Q: What does r2SCAN+rVV10 give for a free-standing Hf₀.₅Zr₀.₅O₂ slab (parent phase: tetragonal P42/nmc, orientation: (001), cation layers: 6) (orientation referred to a 3.6 Å × 3.6 Å × 5.2 Å cell, cation planes alternately Hf and Zr, peroxide formed by adding 2 O per 26 Å² to each face) (remark: not checked against measurements)?
A: The mean bond length of O bound to 4 cations (at the surface) is 2.24 Å, the mean Bader charge of O bound to 4 cations (at the surface) is -1.34 e, the mean bond length of peroxide O bound to 1 cation (at the surface) is 2.02 Å, the mean Bader charge of peroxide O bound to 1 cation (at the surface) is -0.48 e, the mean bond length of peroxide O bound to 2 cations (at the surface) is 2.13 Å and the mean Bader charge of peroxide O bound to 2 cations (at the surface) is -0.70 e.

Q: What does r2SCAN+rVV10 give for a vacuum-separated ZrO₂ (100) slab containing 6 cation planes and constructed from the antipolar orthorhombic structure (space group Pbca) (indices based on a 10.1 × 5.3 × 5.1 Å unit cell, F substituted for 1 O per 27 Å² on each face, 2 F per O removed) (remark: not checked against measurements)?
A: The mean bond length of O bound to 4 cations (at the surface) is 2.21 Å and the mean Bader charge of O bound to 4 cations (at the surface) is -1.36 e.

Task: estimate the r2SCAN+rVV10 result for a slab model of the orthorhombic Pca21 HfO₂ (111) surface (free-standing, 5 cation layers) (1×2 slab, polar c axis, 1 added F⁻ at the positive face and as many F on O sites at the negative face per 90 Å² cell) (remark: not checked against measurements).
Answer: mean bond length of O bound to 4 cations (at the polarization's positive face) 2.17 Å and mean Bader charge of O bound to 4 cations (at the polarization's positive face) -1.35 e

Task: estimate the r2SCAN+rVV10 result for a freestanding corundum-type Al₂O₃ (α phase, R3̄c) nanosheet with (112̄0) faces and a thickness of 6 cation layers (reference cell for hkl: 4.8 × 4.8 × 13.0 Å, adsorbate loading per face: 2 HF per 36 Å²) (remark: not checked against measurements).
Answer: mean bond length of O bound to 4 cations (at the surface) 1.92 Å, mean Bader charge of O bound to 4 cations (at the surface) -1.67 e, mean bond length of OH bound to 2 cations (at the surface) 1.82 Å, mean Bader charge of OH bound to 2 cations (at the surface) -0.83 e, mean bond length of OH bound to 3 cations (at the surface) 1.97 Å and mean Bader charge of OH bound to 3 cations (at the surface) -0.84 e